Calculated properties

crystal & symmetry & case & method & result \\
\hline
beta-Sn3N4 & P63/m & O substituting for N (site 2 of 2), 1 in 16 & GGA-PBEsol & length of lattice vector a 8.839 Å; lattice constant c 3.459 Å; average distance from the dopant site to its 3 nearest neighbors 2.091 Å; relative change in mean atomic volume 0.864 % \\
zinc blende ZnSe & - & lithium incorporated on the zinc sublattice, substituted fraction x = 1/16 & GGA-PBE & length of lattice vector a 5.735 Å; average distance from the dopant site to its 4 nearest neighbors 2.499 Å; relative change in mean atomic volume -0.246 % \\
mullite-type Bi$_{2}$Al$_{4}$O$_{9}$ & - & nitrogen incorporated on the oxygen sublattice (site 4 of 4), substituted fraction x = 1/18 & GGA-PBEsol & length of lattice vector a 7.653 Å; unit-cell edge length b 8.200 Å; lattice constant c 5.716 Å; average distance from the dopant site to its 2 nearest neighbors 1.837 Å; relative change in mean atomic volume 0.215 % \\
LiMn$_{2}$InTe$_{4}$ (lithium manganese indium telluride) & I$\bar{4}$2m & - & r2SCAN meta-GGA & length of lattice vector a 6.386 Å; lattice constant c 12.67 Å \\